r²SCAN run on wurtzite gallium nitride [No. 186], vacancy on the Ga sublattice complexed with an O dopant on a N site, q = -2 finished: mean Bader charge per atom for 2 Ga atoms lying 4.1 Å from the defect center = 1.61 e
r²SCAN run on beta-Ga2O3 [C2/m], F on O's site next to a vacancy of O, charge +1, on the O site with 3 Ga at 1.84 to 1.94 Å finished: Bader effective charge of an individual Ga atom at a distance of 1.0 Å from the defect center = 1.22 e, Bader effective charge of an individual Ga atom at a distance of 2.2 Å from the defect center = 1.45 e, Bader effective charge of an individual O atom at a distance of 2.4 Å from the defect center = -1.28 e, Bader effective charge of an individual O atom at a distance of 2.5 Å from the defect center = -1.30 e, Bader effective charge of an individual Ga atom at a distance of 2.5 Å from the defect center = 2.00 e, Bader effective charge of an individual O atom at a distance of 3.0 Å from the defect center = -1.29 e
r²SCAN run on InGaZnO4 [P2/m], N on O's site next to a vacancy of O, Ga and Zn ordered in rows, charge -1, on the O site with 2 Ga at 1.88 to 2.15 Å and 2 Zn at 1.97 Å and the O site with 2 Ga at 1.90 Å and 2 Zn at 1.99 to 2.34 Å finished: Bader effective charge of an individual Ga atom at a distance of 2.8 Å from the defect center = 1.83 e, Bader effective charge of an individual O atom at a distance of 2.8 Å from the defect center = -1.32 e, Bader effective charge of an individual Zn atom at a distance of 2.8 Å from the defect center = 1.26 e, Bader effective charge of an individual O atom at a distance of 2.9 Å from the defect center = -1.31 e, Bader effective charge of an individual O atom at a distance of 3.3 Å from the defect center = -1.27 e, Bader effective charge of an individual O atom at a distance of 3.4 Å from the defect center = -1.30 e
r²SCAN on r²SCAN+rVV10 geometries run on GaAs(110) fully covered with Ga-OH and As-H groups (one OH per top Ga, one H per top As), surface Ga atom (bonded to O and 3 As; 1.4 Å below the surface's top heavy atom; one of 6 alike) (remark: the surface is metastable, as it has a lower form) finished: atoms-in-molecules (AIM) charge on Ga in the ground state = 1.10 e, QTAIM charge of Ga in the presence of the core hole, including the hole's charge = 1.12 e